Computed values

When ordered BaZn0.5Cd0.5OSe in No. 6 is calculated with MACE-MPA-0 (machine-learned potential), the Γ-point frequency of the computational cell's topmost phonon branch is 514.6 cm⁻¹. We ran PET-OMAD-S (machine-learned potential) on WTeMoO9 in No. 38 and found that its Γ-point frequency of the computational cell's topmost phonon branch is 954.8 cm⁻¹. When zinc-blende CdTe in F-43m is calculated with PBE, the Γ-point frequency of the computational cell's topmost phonon branch is 138.0 cm⁻¹. We ran PBEsol on AuReO4 in I41/a and found that its Γ-point frequency of the computational cell's topmost phonon branch is 877.8 cm⁻¹. When YAuH2O4 in No. 6 is calculated with MACE-MPA-0 (machine-learned potential), the Γ-point frequency of the computational cell's topmost phonon branch is 2568 cm⁻¹. We ran PET-OMat-S (machine-learned potential) on ordered Cs0.5K1.5LiLaCl6 in No. 115 and found that its Γ-point frequency of the computational cell's topmost phonon branch is 276.3 cm⁻¹. When ordered KBr0.5Cl0.5 in No. 123 is calculated with r2SCAN, the Γ-point frequency of the computational cell's topmost phonon branch is 146.4 cm⁻¹ and the mixing enthalpy with respect to Fm-3m KCl and Fm-3m KBr is 9.927 meV atom⁻¹. We ran PET-MAD-S 1.6 (machine-learned potential) on Ge3Sb2SeS2Te3 in No. 8 and found that its Γ-point frequency of the computational cell's topmost phonon branch is 338.4 cm⁻¹.